Calculations on a surface Hf atom (bonded to 6 O, and to S of the adsorbate; 1.8 Å below the adsorbate-free surface's top heavy atom) beside intact adsorbed MeSH on surface-hydroxylated m-HfO2(-111) (2.3 OH_t and 2.3 OH_br per nm²) (adsorption density 0.76 nm⁻²) with r2SCAN on r2SCAN+rVV10 geometries yield a Bader atomic charge q(Hf) in the electronic ground state of 2.62 e and a Hf Bader charge (core-hole state, incl. hole charge) of 2.73 e.